First-principles data

| Formula | Space group | Case | Method | Remark | Ionization energy [eV] |
|---|---|---|---|---|---|
| AgH3NBr(010) slab | P21/m | 8.9 Å film | vdW-DF2 | - | 5.66 |
| ordered In0.5Ga0.5S | Cm | 2D form, 3 layers | r2SCAN+D3(BJ) | doubtful | 5.77 |
| Ba2CaWO6 | Fm-3m | (110) surface, 5.9 Å film | HISS+SOC | - | 6.34 |
| ZnHgMgS3(010) slab | Imm2 | 6.0 Å film | DFT-LDA | - | 5.89 |
| Zr2N2O | C2/m | (110) surface, 11.7 Å film | vdW-DF2 | - | 5.31 |
| FeLiCl4(100) slab | I-4 | 11.1 Å film | r2SCAN meta-GGA | - | 8.17 |
| Fr3OI(10-10) slab | P63/mmc | 7.0 Å film | TM | - | 3.14 |
| Rb2PbO3 | Pnma | (110) surface, 7.9 Å film | r2SCAN meta-GGA | - | 4.47 |